DFT results

According to RPBE-D3(0) on r2SCAN+rVV10 geometries, one HCl molecule on free-standing monolayer h-BN with a triangular 16-atom hole (ten B and six N) whose 12 rim atoms are replaced by O (the two faces of the relaxed defect are inequivalent, one labelled upper) (remark: r2SCAN+rVV10 missed its lab check on the few such cases measured; partly strain, at r2SCAN+rVV10's lattice constant) has a barrier to pass through the sheet from the upper-side physisorption well of 0.097 eV.
According to RPBE-D3(0) on r2SCAN+rVV10 geometries, one Xe atom on free-standing monolayer h-BN with a 16-atom hole (four rings, fused as in pyrene) whose 10 rim atoms each carry one H (the relaxed defect's two sides differ, and one is called the upper) (remark: r2SCAN+rVV10 missed its lab check on the few such cases measured; partly strain, at r2SCAN+rVV10's lattice constant) has a barrier to pass through the sheet from the upper-side physisorption well of 0.065 eV.